According to HSE06 (partly with r²SCAN force constants) + T-matrix, a Ta-on-Si substitution in zinc-blende SiC (net charge +1 e) (remark: not checked against measurements; the defect's scattering is probably a little low; a weak resonance can come from the cell's size; from a small supercell, whose images affect the defect strongly) has a resonant phonon-scattering frequency of 3.9 THz.